First-principles data

| compound | symmetry | method | result |
|---|---|---|---|
| orthorhombic pentacopper silicide | Amm2, #38 | r2SCAN meta-GGA | mean Bader charge on copper atoms -0.01 e; mean Bader charge on silicon atoms 0.06 e |
| rhombohedral V₂MoCr₂ intermetallic | R3̄m, #166 | r2SCAN meta-GGA | mean Bader charge on vanadium atoms 0.52 e; mean Bader charge on molybdenum atoms -0.64 e; mean Bader charge on chromium atoms -0.20 e |
| Y2RuIrAl | Imm2 | r2SCAN meta-GGA | mean Bader charge on yttrium atoms 1.64 e; mean Bader charge on ruthenium atoms -2.13 e; mean Bader charge on iridium atoms -2.58 e; mean Bader charge on aluminum atoms 1.44 e |
| monoclinic Pd₂ZnAl₆ intermetallic | C2/m, #12 | r2SCAN meta-GGA | mean Bader charge on palladium atoms -1.93 e; mean Bader charge on zinc atoms -0.43 e; mean Bader charge on aluminum atoms 0.71 e |